First-principles data

At the DFT (PBEsol) level, a neutral Si vacancy in stishovite (SiO2) (P42/mnm) (24-atom cell) (remark: doubtful: the moment doesn't fit the electron count, so bands are partly filled on this k-mesh) shows a net magnetic moment of the simulation cell (spin only) of 3.094 Bohr magnetons and a maximum atom-resolved spin moment of 0.434 Bohr magnetons.

According to TPSS, tetragonal PbCs2GeI6 (P4/m, no. 83) (remark: doubtful: it includes the strain energy of another functional's geometry) has a formation enthalpy of -1.0 eV atom⁻¹.

According to DFT (PBE), a freestanding sheet of Bi3SbSe4Te2 has a mean nearest-neighbor separation of 2.911 Å, a thickness between the outermost atoms of 7.293 Å, a cell length a of 4.237 Å, a cell parameter along the b axis of 7.343 Å, a mean separation ⟨d⟩ between bismuth and its 6 closest neighbors of 3.074 Å and a mean separation ⟨d⟩ between antimony and its 6 closest neighbors of 3.013 Å.

At the rev-vdW-DF2 level, the (101) surface of tetragonal InTe (I4/mcm) (11.0 Å film) (remark: doubtful: it includes the strain energy of another functional's geometry) shows a surface energy σ of 0.5 J/m2.

According to DFT (PBE), the (0001) surface of rhombohedral Sc2O3 (scandium oxide) (R-3c, no. 167) (d_slab = 9.4 Å) has an EA of 3.9 eV.

At the DFT (r2SCAN) level, Si substituting for Ga in CuAu-I ordered InGaAs2 (P-4m2) (1 in 8) shows a cell length a of 4.162 Å, a lattice parameter c of 5.922 Å, a mean dopant–neighbour distance over the 4 closest atoms of 2.423 Å and an atomic volume change ΔΩ/Ω0 of 0.502 %.

According to MEAM (force field), orthorhombic Fe-Co compound FeCo4 (Immm, no. 71) (remark: without LO-TO splitting) has a top zone-centre optical mode of 277 1/cm.

According to DFT (PBEsol), cubic Mg4Li4AsP3 (P-43m, no. 215) has a longitudinal wave speed cL in a polycrystal of 7.015 km s⁻¹, a transverse sound velocity vt of the polycrystalline aggregate of 4.324 km s⁻¹ and a Debye characteristic temperature from elastic data of 540.6 K.

According to DFT (LDA), monoclinic Ge2TeSe (Pm, no. 6) has a cell volume per atom of 24 Å³/atom.

According to DFT (PBEsol), a monoclinic Ge2BiSbTe5(010) slab (Cm, no. 8) (d_slab = 12.1 Å) has a mean nearest-neighbor separation of 2.814 Å, a z_max − z_min of the slab's atomic positions of 9.873 Å and a separation of the closest pair of atoms of 2.726 Å.

At the HSE06@PBE level, monoclinic Mo5Se7Te3 (Cm, no. 8) shows a calculated lowest direct bandgap of 1.720 eV.

According to DFT (PBE), the (10-10) surface of Ti2NbAl3 (P-3m1) (3.9 Å film) has an electronic DOS in a window of about ±0.2 eV centered on the Fermi energy of 1.047 states/eV per atom.

At the HSE06@PBE level, a neutral Se vacancy (site 1 of 5) in MgCd4Se5 (Cm) (30-atom cell) shows a calculated largest eigenvalue gap in the neighborhood of the Fermi level of 1.470 eV and a calculated E_LUMO − E_HOMO of 1.470 eV.

At the DFT (PBEsol) level, orthorhombic FeCoB2 (iron cobalt boride) (Pmn21, no. 31) shows a cell length a of 2.985 Å, a cell parameter along the b axis of 5.215 Å, a lattice parameter c of 3.924 Å, a crystallographic density Dx of 7.415 g cm⁻³, a mean nearest-neighbor separation of 1.952 Å and a separation of the closest pair of atoms of 1.813 Å.

At the DFT (PBE) level, rhombohedral NiSnSb2 (nickel tin antimonide) (R3m, no. 160) shows an electronic DOS in a window of about ±0.2 eV centered on the Fermi energy of 0.692 states/eV per atom, an avg. Fermi velocity vF of 5.082 10⁵ m/s, a Voigt–Reuss–Hill shear modulus of 7.88 GPa, an E_VRH of 22.47 GPa, a C11 of 67.19 GPa and a C12 of 49.00 GPa.

According to DFT (PBE), the (100) surface of TaVN2 (Imm2) (5.8 Å film) has a surface energy σ of 3.0 J/m2.